Calculated properties

Formula; Space group; System; Functional; Remark; Result
Ti8N4O; P-4m2, tetragonal; -; AM05+U; -; density of states within about 0.4 eV of the Fermi energy 0.587 states/eV per atom
LaPt; Fm-3m, cubic; (110) facet, 16.8-Å-thick slab; vdW-DF-cx; doubtful: it includes the strain energy of another functional's geometry; surface formation energy 1.26 J/m²